First-principles data

Task: estimate the HSEsol result for orthorhombic calcium peroxide (space group Cmcm) ((001) in-plane biaxial strain of -3%).
Answer: calculated minimum vertical band gap 5.174 eV

Q: What does hybrid DFT (HSE06) give for HfZrN2O (space group I4mm) (at 12 GPa)?
A: The calculated minimum vertical band gap is 3.326 eV.

Task: estimate the hybrid DFT (HSE06) result for Li2CdGeSe2Te2 (space group Fmm2) (-1% biaxial strain in the (010) plane).
Answer: calculated minimum vertical band gap 1.442 eV, ΔE vs. the undeformed cell 1.062 meV atom⁻¹ and average in-plane stress (tensile positive) -0.618 GPa

Task: estimate the hybrid DFT (HSE06) result for tetragonal MgSnSb2 (space group I-42d).
Answer: calculated minimum vertical band gap 0.936 eV

Q: What does DFT (PBEsol) give for wurtz-stannite Cu2CdSiSe4 (uniaxial strain ε = -1% along [100])?
A: The calculated minimum vertical band gap is 0.390 eV.

Q: What does M06 give for triclinic Ag2CdGeSe2S2 (space group P1)?
A: The calculated minimum vertical band gap is 2.098 eV.

Task: estimate the DFT (PBEsol) result for Na2CuTaS4 (space group I-42m).
Answer: calculated minimum vertical band gap 1.568 eV

Q: What does HISS give for tetragonal Ca4ZnO5 (space group I4) ([001], [110] shear strain component = +1.8%)?
A: The calculated minimum vertical band gap is 5.965 eV, the ΔE vs. the undeformed cell is 1.040 meV atom⁻¹ and the shear stress σ_s is 1.432 GPa.